DFT results

Formula  Symmetry  Functional  Formation energy per atom [eV/atom]
LiCrSi$_{2}$O$_{6}$  P2$_{1}$/c, no. 14  r²SCAN+U  -2.85
ordered Ta$_{3}$Se$_{0.5}$S$_{0.5}$  P4mm, no. 99  r²SCAN+D4  -0.47